First-principles data

compound	case	method	remark	initial-state O 1s binding-energy shift (relative to its element's mean in the defect-free film) [eV]	initial-state O 1s binding-energy shift (relative to the same atom without the defect) [eV]
amorphous gallium-zinc oxide (5:1 Ga:Zn)	O atom (bonded to 3 Ga; 3.64 Å from the defect) at an O vacancy holding two H (charge +2; as one H on metal and a hydroxyl; the missing O was bonded to 3 Ga; nearest metals Ga at 1.6 Å, Ga at 2.6 Å, Ga at 3.0 Å, Ga at 3.3 Å and Ga at 3.3 Å)	DFT-r2SCAN	not checked against measurements; a learned potential made the glass; without the cell's charged background, about 0.2 eV higher per unit of positive charge; with the core hole its sign may differ	0.14	0.48
amorphous indium-zinc oxide (1:5 In:Zn)	O atom (bonded to 1 In and 3 Zn; 3.78 Å from the defect) at an O vacancy holding one H (charge -1; as H on metal; the missing O was bonded to 1 In and 3 Zn; nearest metals Zn at 1.7 Å, Zn at 1.9 Å, In at 2.1 Å, Zn at 2.6 Å and Zn at 2.9 Å)	DFT-r2SCAN	not checked against measurements; a learned potential made the glass; it may ionize in a larger cell; metals trap two of the electrons, and in HSE06 such forms are almost never as stable as charge +1; without the cell's charged background, about 0.2 eV higher per unit of positive charge; with the core hole its sign may differ	0.22	-0.24
amorphous 1:4:1 indium-gallium-zinc oxide	O atom (bonded to 3 Ga; 2.51 Å from the defect) at an O vacancy holding two H (charge 0; as two H on metals; the missing O was bonded to 1 In, 1 Ga and 1 Zn; nearest metals Zn at 2.1 Å, Ga at 2.2 Å, In at 2.6 Å, Ga at 2.8 Å and Zn at 3.1 Å)	DFT-r2SCAN	not checked against measurements; a learned potential made the glass; with the core hole its sign may differ	0.01	0.04
amorphous 1:3:6 indium-gallium-zinc oxide	O atom (bonded to 1 Ga and 3 Zn; 2.86 Å from the defect) at an O vacancy holding one H (charge -1; as H on metal; the missing O was bonded to 4 Zn; nearest metals Zn at 1.6 Å, Zn at 1.8 Å, Zn at 1.8 Å, Zn at 2.3 Å and Zn at 3.1 Å)	DFT-r2SCAN	not checked against measurements; a learned potential made the glass; metals trap two of the electrons, and in HSE06 such forms are almost never as stable as charge +1; without the cell's charged background, about 0.2 eV higher per unit of positive charge; with the core hole its sign may differ	0.17	-0.19
amorphous 3:2:1 indium-gallium-zinc oxide	O atom (bonded to 2 In and 1 Ga; 2.97 Å from the defect) at an O vacancy holding one H (charge -1; as H on metal; the missing O was bonded to 1 In, 1 Ga and 2 Zn; nearest metals Ga at 1.8 Å, Zn at 2.1 Å, In at 2.4 Å, Zn at 2.7 Å and Ga at 3.2 Å)	DFT-r2SCAN	not checked against measurements; a learned potential made the glass; it may ionize in a larger cell; metals trap two of the electrons, and in HSE06 such forms are almost never as stable as charge +1; without the cell's charged background, about 0.2 eV higher per unit of positive charge; with the core hole its sign may differ	-0.10	-0.18
amorphous 3:1:1 indium-gallium-zinc oxide	O atom (bonded to 2 In and 2 Zn; 3.38 Å from the defect) at an O vacancy with one H 3.9 Å away (charge -1; as H on metal; the missing O was bonded to 2 In and 1 Zn; the metals nearest to the vacant site are Ga at 1.1 Å, Zn at 1.8 Å, Zn at 2.0 Å, In at 3.3 Å and Zn at 3.4 Å)	DFT-r2SCAN	not checked against measurements; a learned potential made the glass; it may ionize in a larger cell; metals trap two of the electrons, and in HSE06 such forms are almost never as stable as charge +1; without the cell's charged background, about 0.2 eV higher per unit of positive charge; with the core hole its sign may differ	-0.03	0.23
amorphous indium-zinc oxide (2:1 In:Zn)	O atom (bonded to 3 In and 1 Zn; 3.73 Å from the defect) at an O vacancy holding one H (charge +1; as H on metal; the missing O was bonded to 2 In and 2 Zn; nearest metals Zn at 1.8 Å, Zn at 2.0 Å, In at 2.1 Å, In at 3.0 Å and In at 3.7 Å)	DFT-r2SCAN	not checked against measurements; a learned potential made the glass; includes a lasting rearrangement of the glass; without the cell's charged background, about 0.2 eV higher per unit of positive charge; with the core hole its sign may differ	-0.41	-0.07
amorphous 10:1:1 indium-gallium-zinc oxide	O atom (neighbours Zn at 1.86 Å (which has 4 O), In at 2.08 Å (6 O), In at 2.14 Å (4 O); 2.7 Å from the defect) at an O vacancy (charge 0; the missing O was bonded to 2 In, 1 Ga and 1 Zn; nearest metals In at 1.4 Å, Ga at 1.7 Å, In at 2.5 Å, Zn at 2.6 Å and In at 3.5 Å)	DFT-r2SCAN	not checked against measurements; a learned potential made the glass; with the core hole its sign may differ	-0.37	-0.50
amorphous Ga-Zn oxide (Ga:Zn = 1:2)	O atom (bonded to 1 Ga and 3 Zn; 3.96 Å from the defect) at interstitial H (charge -1; as a hydroxyl; nearest metals Zn at 2.2 Å, Zn at 2.4 Å, Zn at 2.4 Å, Zn at 2.5 Å and Zn at 2.6 Å)	DFT-r2SCAN	not checked against measurements; a learned potential made the glass; metals trap two of the electrons, and in HSE06 such forms are almost never as stable as charge +1; includes a lasting rearrangement of the glass; without the cell's charged background, about 0.2 eV higher per unit of positive charge; with the core hole its sign may differ	-0.28	-0.29
amorphous 2:3:1 indium-gallium-zinc oxide	O atom (bonded to 1 In, 1 Ga and 1 Zn; 3.39 Å from the defect) at an O vacancy (charge 0; the missing O was bonded to 3 In; nearest metals In at 1.8 Å, In at 2.0 Å, In at 2.5 Å, Zn at 3.4 Å and Ga at 3.5 Å)	DFT-r2SCAN	not checked against measurements; a learned potential made the glass; with the core hole its sign may differ	-0.11	0.12
amorphous gallium-zinc oxide (2:1 Ga:Zn)	O atom (bonded to 2 Ga and 1 Zn; 3.83 Å from the defect) at interstitial H (charge -1; as a hydroxyl; nearest metals Ga at 2.4 Å, Ga at 2.4 Å, Ga at 2.7 Å, Zn at 2.8 Å and Ga at 3.1 Å)	DFT-r2SCAN	not checked against measurements; a learned potential made the glass; metals trap two of the electrons; includes a lasting rearrangement of the glass; without the cell's charged background, about 0.2 eV higher per unit of positive charge; with the core hole its sign may differ	-0.06	-0.06
amorphous indium-gallium oxide (1:1 In:Ga)	O atom (bonded to 1 In and 2 Ga; 2.93 Å from the defect) at interstitial H (charge -1; as a hydroxyl; nearest metals Ga at 2.4 Å, Ga at 2.6 Å, Ga at 2.6 Å, In at 2.7 Å and In at 3.4 Å)	DFT-r2SCAN	not checked against measurements; a learned potential made the glass; metals trap two of the electrons, and in HSE06 such forms are almost never as stable as charge +1; without the cell's charged background, about 0.2 eV higher per unit of positive charge; with the core hole its sign may differ	0.26	0.02
amorphous In-Zn oxide (In:Zn = 5:1)	O atom (bonded to 3 In; 3.11 Å from the defect) at interstitial H (charge +1; as a hydroxyl; nearest metals In at 2.6 Å, In at 2.7 Å, In at 2.7 Å, In at 2.8 Å and In at 2.8 Å)	DFT-r2SCAN	not checked against measurements; a learned potential made the glass; without the cell's charged background, about 0.2 eV higher per unit of positive charge; with the core hole its sign may differ	-0.30	-0.07
amorphous indium-gallium oxide (1:2 In:Ga)	O atom (neighbours Ga at 1.95 Å (which has 5 O), Ga at 1.99 Å (6 O), In at 2.13 Å (6 O), Ga at 2.34 Å (5 O); 2.4 Å from the defect) at interstitial H (charge -1; as H on metal; nearest metals Ga at 1.7 Å, Ga at 1.9 Å, In at 3.3 Å, Ga at 3.4 Å and Ga at 3.4 Å)	DFT-r2SCAN	not checked against measurements; a learned potential made the glass; usually not the lowest form at this charge; without the cell's charged background, about 0.2 eV higher per unit of positive charge; with the core hole its sign may differ	-0.60	-0.67
amorphous In-Zn oxide (In:Zn = 1:1)	O atom (bonded to 2 In and 3 Zn; to 2 In and 2 Zn without the defect; 2.80 Å from the defect) at an O vacancy holding two H (charge 0; as two H on metals; the missing O was bonded to 2 In and 2 Zn; nearest metals Zn at 2.0 Å, In at 2.1 Å, Zn at 2.5 Å, In at 2.7 Å and In at 3.4 Å)	DFT-r2SCAN	not checked against measurements; a learned potential made the glass; the structure isn't a minimum in HSE06; with the core hole its sign may differ	0.26	0.04
amorphous 2:1:3 indium-gallium-zinc oxide	O atom (bonded to 2 In and 1 Zn; 3.40 Å from the defect) at an O vacancy holding one H (charge -1; as H on metal; the missing O was bonded to 2 In and 2 Zn; nearest metals Zn at 1.8 Å, Zn at 1.9 Å, In at 2.4 Å, In at 3.1 Å and Zn at 3.5 Å)	DFT-r2SCAN	not checked against measurements; a learned potential made the glass; the structure isn't a minimum in HSE06; it may ionize in a larger cell; metals trap two of the electrons, and in HSE06 such forms are almost never as stable as charge +1; without the cell's charged background, about 0.2 eV higher per unit of positive charge; with the core hole its sign may differ	-0.49	0.05